Computed values

Formula; System; Method; Remark; Maximum O–cation rumpling at the film's termination (positive for O outward) [angstrom]
MFM capacitor at 0 V (ferroelectric: Pca21 Hf0.5Zr0.5O2 (001), both electrodes: Si-terminated CoSi2 (001)); 8 cation planes thick, ordered alloy, fluorite-type CoSi2 strained to fit the film, abrupt single-domain model, polarization counted from cubic fluorite, with 1/2 F added for each outermost cation at its top interface, polarized away from the top interface, at the interface that the polarization points away from; r2SCAN+rVV10; "not checked against measurements; the electrode is strained by up to 5.1%; an electrode reconstructed"; 1.31